DFT results

According to HSE06, O at an interstitial site in low-density amorphous InGaZnO$_4$, ρ = 5.53 g cm⁻³ (at a site where it rests at charge 0 as a peroxide ion, with O bonded to Zn at 1.89 Å, In at 2.10 Å, and O bonded to Ga at 1.88 Å, Zn at 2.13 Å, Fermi level at the conduction band minimum, against ½O2) (remark: a learned potential made the glass; not checked against measurements, and a related check on crystals missed; one site in one model) has a formation energy of the defect in the 0 charge state of 1.10 eV.